DFT results

Q: What does r2SCAN give for 9R-barium ruthenate (-3.6% uniaxial strain along [11-20])?
A: The mean transverse strain is 1.058 %.

Q: What does r2SCAN give for AgAlO2 (space group P63/mmc) (+1% uniaxial strain along [0001])?
A: The mean transverse strain is -0.155 %.

Q: What does r2SCAN give for intermetallic Y2In (space group P63/mmc, no. 194) (+2.4% uniaxial strain along [1-100])?
A: The mean transverse strain is -0.877 %.

Q: What does r2SCAN give for magnesium selenide (space group R3m, no. 160) (+1% uniaxial strain along [1-100])?
A: The mean transverse strain is -0.338 %.

Q: What does r2SCAN give for cesium palladium hydride (Cs2PdH4) (space group P42/mnm, no. 136) (+1.2% uniaxial strain along [001])?
A: The mean transverse strain is -0.329 %.

Q: What does r2SCAN give for CZTS (space group I-4, no. 82) (-3% uniaxial strain along [001])?
A: The mean transverse strain is 1.184 %.

Q: What does r2SCAN give for Be3 Hg1 S3 Se1 (space group R3m, no. 160) (+2% uniaxial strain along [11-20])?
A: The mean transverse strain is -0.478 %.

Q: What does r2SCAN give for ordered CaS0.5Se0.5 (space group R-3m, no. 166) (+0.75% uniaxial strain along [0001])?
A: The mean transverse strain is -0.191 %.

Q: What does r2SCAN give for Al1 As2 B1 (space group P-4m2, no. 115) (-0.8% uniaxial strain along [001])?
A: The mean transverse strain is 0.229 %.

Task: estimate the r2SCAN result for ordered TiPtGe0.5Si0.5 (space group R3m, no. 160) (-2.25% uniaxial strain along [0001]).
Answer: mean transverse strain 0.625 %

Task: estimate the r2SCAN result for ordered In0.5Al0.5N (space group P3m1, no. 156) (-0.8% uniaxial strain along [1-100]).
Answer: mean transverse strain 0.209 %

Task: estimate the r2SCAN result for potassium hexafluoroarsenate (space group R-3, no. 148) (+3% uniaxial strain along [0001]).
Answer: mean transverse strain -0.598 %